Computed values

According to PBEsol on HSE06 geometries, W on Hf's site next to a vacancy of O in HfZrO4 (Pc) (polar orthorhombic phase, Hf and Zr in alternate (001) planes, charge +1, spin 1/2, on the O site with 2 Hf and 2 Zr at a mean 2.19 Å, about C1 symmetry, nucleus: W with 6 O at 1.94 to 2.16 Å, part of the defect and with the most spin) (remark: transition-metal guests' couplings missed their lab check; much of the isotropic part may be the PAW potential's error; the PAW potential made test molecules' isotropic parts too large; the orbital term is left out, and may be large; the isotropic part lacks core polarization) has an isotropic hyperfine parameter a for ¹⁸³W of -90.7 MHz.
According to r2SCAN ΔSCF, the O atom (of those within 4 Å) whose 1s level changes most at an O vacancy holding one H (charge +1) in amorphous In-Zn oxide (In:Zn = 5:1) (remark: not checked against measurements; a learned potential made the glass; without the cell's charged background, about 0.2 eV higher per unit of positive charge; some sites include a lasting rearrangement of the glass) has an O 1s BE shift vs. the defect-free film's O mean (average of 21 sites) of 0.18 eV, an O 1s chemical shift with respect to the average O 1s binding energy in the defect-free film, lowest of 21 sites of -0.30 eV, a shift in O 1s core-electron binding energy (ΔCEBE) from the O average of the film without defects, maximum of 21 sites of 0.71 eV, an O 1s core-level binding energy shift relative to the O average in the defect-free film, averaged over the 8 sites bonded to 3 In and 1 Zn of 0.35 eV and an average O 1s binding energy shift of the 9 O atoms coordinated by 4 In, with respect to the O average in the defect-free film of 0.06 eV.
At the r2SCAN+rVV10 level, the ligand transfer F* + HBr → Br* + HF, which hands Br to the added Zr atom (originally bonded to 6 F) on β-ZrF4(100) with one ZrF4 adunit (1.54 nm² surface cell) (remark: this method missed its lab check on barriers; a more strongly bound state lies off this path) shows an overall energy barrier, desorption included (largest energy rise from any state to any later state) of 0.79 eV.
At the PBE0-D3(BJ)/SMD//B3LYP-D4 level, OH⁻ attack on a Ge(OH)3-OGe(OH)3 cluster representing GeO2 with Ge–O bond rupture in aqueous medium (1 M etchant, 2 more waters treated explicitly, associative channel) (remark: this method missed its lab check; the change with temperature is unreliable) shows a log10 of the Eyring rate constant per bond (s⁻¹) at 80 °C and 1 M etchant of 8.2.
According to LAK ΔSCF on r2SCAN geometries, the metal atom (of those within 4 Å) whose 1s level changes most at an O vacancy (charge +2) in amorphous In-Ga-Zn oxide (In:Ga:Zn = 1:2:1) (remark: not checked against measurements; a learned potential made the glass; some sites aren't minima in HSE06; some sites include a lasting rearrangement of the glass) has a 1σ of the Ga 2p CLS (N = 16 sites with Ga as that atom) of 0.31 eV and a 1σ of the In 3d CLS (N = 6 sites with In as that atom) of 0.51 eV.
According to ωB97X-D3(BJ), the TS of the gas-phase oxygen-atom transfer CuI + N2O → CuOI + N2 (triplet PES, step 2/2) has an imaginary-mode wavenumber (magnitude) of 630 cm-1, a bond length d_Cu–N of the additional bond between the two reacting species of 2.32 Å, a Mayer bond order of the additional Cu–N bond between the two reactants of 0.22, a Σq_Hirshfeld (atoms of reactant 1) of 0.32 e and a net spin population on the first reactant fragment of 0.84.
At the HSE06 on r2SCAN geometries level, a Zn atom (bonded to 4 O; 3.97 Å from the defect) at interstitial H (charge +1; as a hydroxyl; nearest metals Zn at 2.4 Å, Zn at 2.5 Å, Zn at 2.7 Å, In at 2.8 Å and Zn at 3.0 Å) in amorphous In-Zn mixed oxide with a molar In-to-Zn ratio of 1:3 (remark: such values missed their lab check; a learned potential made the glass) shows a zinc-67 quadrupolar coupling C_Q of -22.3 MHz.
At the r2SCAN level, diffusion of the pair of substitutional S and a vacancy on Al sites along the coincidence interface of Al3Sc(111) with Ta-terminated WC-type TaN(0001) (1:4 lattice match, 0° rotation, strains of -1.6% and -1.6% in TaN) (remark: this method missed its lab check; an idealized interface) shows a point-defect segregation energy from bulk Al3Sc (negative if exothermic) of -0.15 eV.
According to r2SCAN on HSE06 geometries, the Mn_Ti defect in rutile (titanium dioxide) (charge +1, spin 2, about C1 symmetry, nucleus: Ti with 6 O at 1.81 to 2.19 Å, 3.82 Å from the atom with the most spin, mean of 2 alike) (remark: hardly checked against measurements for such a metal; a lower, rearranged state exists; in a test radical the isotropic part was over 25% off the all-electron value) has an isotropic hyperfine parameter a for ⁴⁷Ti of 0.77 MHz and an A_dip(⁴⁷Ti) (A∥ = A_iso + 2A_dip) of 0.03 MHz.
At the PBEsol level, the band of the Hf-O stretch of OH bonded to two Hf (mixed with the bend of OH bonded to two Hf; the higher in wavenumber of 2 such; one mode per cell) at the reacting site before the step O-HfCl3* + H2O → O-HfCl2(OH)* + HCl (earlier: HfCl4 binds at O-H and loses Cl as HCl) on hydroxylated m-HfO2(-111) with 2.3 terminal and 2.3 bridging OH groups per nm² (cell area 1.3 nm²) (remark: such values missed their lab check in r2SCAN+rVV10; less sure, as it couples to atoms that were held) shows a band position (harmonic approximation) of 597 cm-1.
According to PBEsol on r2SCAN+rVV10 geometries, BaZrO3 (perovskite, 8 f.u.) with In-for-Zr substitution (×1) and interstitial H (×1) (most stable configuration found, stress-free, Pm symmetry, pseudocubic setting (a ≤ b ≤ c)) (remark: not checked against measurements) has a mean Ba Born charge Z* parallel to a of 2.72 e, an avg. Ba Born effective charge (BEC, bb component) of 2.75 e, an average c-axis Born charge of barium of 2.76 e, a mean Zr Born charge Z* parallel to a of 5.98 e, an avg. Zr Born effective charge (BEC, bb component) of 5.83 e and an average c-axis Born charge of zirconium of 5.99 e.
At the r2SCAN+rVV10//rev-vdW-DF2 level, the reaction Ru(dmbd)(CO)3* → Ru(CO)3* + dmbd* on Al/Ru-terminated RuAl(110) (dmbd: 2,3-dimethylbutadiene) (remark: this method puts whole depositions too far uphill; the slab's lower magnetic state isn't used) shows a reaction energy with each species adsorbed separately of -1.36 eV.